Simulation summary

Crystal	System	Method	Remark	Cl–Al bond length [Å]	Interatomic distance of the Cl-Mo bond (adsorbate to substrate) [Å]	Height along the surface normal, measured from the adsorbate-free slab's topmost heavy atom [Å]
clean Mo(110)	Cl atom (bonded to Al, and to Mo of the surface) of intact adsorbed AlMeCl2, surface coverage 0.89 nm⁻²	r2SCAN+rVV10	at best metastable, as a reacted form is lower	2.30	2.54	2.6